DFT results

orthorhombic WVO4 (space group Pbcn)
functional: DFT-HSE06
remark: not the ground state; doubtful: it includes the strain energy of another functional's geometry
formation energy: -2.27 eV per atom

TiRuSi (space group Pnma)
functional: DFT-r2SCAN
formation energy: -0.88 eV per atom

tetragonal NdSF (space group P4/nmm)
functional: DFT-PBEsol
formation energy: -3.00 eV per atom

cubic RuRh3 (space group Pm-3m)
functional: MACE-MPA-0 (machine-learned potential)
formation energy: 0.04 eV per atom